DFT results

Compound & Symmetry & System & Method & Remark & Result \\
\hline
hydroxylated monoclinic ZrO$_{2}$($\bar{1}$11) surface bearing 2.3 terminal OH, 2.3 bridging OH and 2.3 H$_{2}$O per nm² & - & reaction O-H* + TiCl4 → O-TiCl3* + HCl (first ligand exchange), computational cell spanning 1.33 nm^2 & rev-vdW-DF2//r2SCAN+rVV10 & not checked against measurements; includes a rearrangement of the surface; other bonds change too & E(pre-reaction complex) − E(surface) − E(gas-phase reactant) -1.77 eV \\
outward diffusion of B at the Mo(100) surface & - & 1.3 B atoms/nm², from its most stable site 2.15 to 4.3 Å deep to that up to 2.15 Å deep & BEEF-vdW on rescaled rev-vdW-DF2 geometries & not checked against measurements; not the effective barrier, as the route passes a lower minimum that would trap the atom & E$_{TS}$ − E$_{IS}$ without zero-point energy 1.42 eV \\
AlRh & Pm$\bar{3}$m & Ca impurity, element-rich limits at μ$_{i}$ = μ$_{i}$(pure element) or where a vacancy formation energy reaches zero, other compounds neglected & optB86b-vdW on r2SCAN geometries & the same calculation in r2SCAN missed its lab check; may not be converged with the cell's size; this route is in doubt & equilibrium activation energy Q for diffusion via Rh vacancies in the Rh-rich limit, measured from its lowest-energy site 8.88 eV; Q (V_Rh mechanism, equilibrium, Al-rich, from the most stable site) 3.68 eV \\
nitrogen outdiffusion at the ruthenium (10$\bar{1}$0) surface & - & N adlayer at 4.3 at./nm² (3 at./cell), only the most weakly held atom starting below the surface, from its energetically preferred site within a depth of 2.15 Å to its preferred surface site & rev-vdW-DF2 + harmonic transition-state theory & not checked against measurements & log10 k (k in s⁻¹) at 200 °C 12.3; log10 k (k in s⁻¹) at 300 °C 12.4; log10 k (k in s⁻¹) at 400 °C 12.5 \\